Computed values

crystal	symmetry	case	theory	result
trigonal Mn₂RuC₆N₆	P3̄1m, No. 162	neutral manganese-site vacancy, 30-atom supercell	evGW0@r2SCAN	calculated HOMO-LUMO energy gap ΔE_HL 3.025 eV
CuPN2	I-42d	-	TASK	calculated widest band gap in the vicinity of the Fermi level 2.344 eV; calculated HOMO-LUMO energy gap ΔE_HL 2.344 eV